Calculated properties

formula & system & functional & remark & result \\
\hline
W_In near the a-HfO2/a-In3GaZn2O8 interface & a-In3GaZn2O8 side of interface 1, d = 6.6 Å & HISS & one site in one model; shallow levels aren't counted & stable charge with the Fermi level at the VBM of amorphous In3GaZn2O8 3 e; stable charge with the Fermi level at the CBM of amorphous In3GaZn2O8 2 e \\
β-Ga2O3 & Ga-site Re, 4i Wyckoff site, 6 O neighbours, mean distance 2.00 Å, chemical potentials set to the elemental phases & rev-vdW-DF2 with HSE06 band edges & not checked against measurements & formation energy with Fermi level in mid gap 1.93 eV; most stable charge with Fermi level in mid gap 2 e \\
anatase TiO2 with 2 In for Ti and 2 interstitial H in 8 formula units & lowest arrangement found, stress-free, space group P1, the ideal anatase cell's axes a ≤ b & PBEsol on r²SCAN+rVV10 geometries & not checked against measurements & mean Born effective charge of Ti along a 5.82 e; mean Born effective charge of Ti along b 6.13 e; mean Born effective charge of Ti along c 4.96 e; mean Born effective charge of In along a 3.75 e; mean Born effective charge of In along b 3.49 e; mean Born effective charge of In along c 3.93 e \\
hydrogen adatom on the clean NiAl (110) surface & coverage of 1.08 nm⁻² & RPBE & - & shortest bond from adsorbate H to surface Ni 1.71 Å \\
electron-attachment-induced cleavage of vapor-phase ScCl3(PH3) into neutral ScCl2(PH3) and the atomic chlorine anion & - & r²SCAN-D4//ωB97X-D3(BJ) & not checked against measurements & thermochemical threshold energy at 0 K 1.71 eV \\
a free-standing (0001) film of 4 cation layers cut from wurtzite (P63mc) AlN & 2×2 cell, with 3 × (OH⁻ added on the positive face and H⁺ added on the negative face) per 33 Å² cell & r²SCAN+rVV10 & not checked against measurements; rough, as the bare film leaves this phase & energy change from the bare film (per pair of charges put on the faces, taking up H2O, negative if favorable) -3.530 eV \\
gaseous Ge(tBu)Cl3⁻ & doublet, anion of: (tert-butyl)trichlorogermane & ωB97X-D3(BJ) & - & lowest Hirshfeld spin population on one Cl atom 0.07; highest Hirshfeld spin population on one Cl atom 0.19 \\
the Σ3 (771)/(113)[1-10] asymmetric tilt grain boundary in fcc Ag & - & r2SCAN & not checked against measurements & work of separation to the crystal's plain, relaxed faces 1.91 J/m²; work of cleaving the perfect crystal on the boundary's planes 2.15 J/m² \\